First-principles data

1. orthorhombic LaCo₂Al₅ in Immm, orthorhombic: DFT-r2SCAN mean imaginary dielectric constant ε₂ due to interband transitions at wavelengths of 800 to 2500 nm 31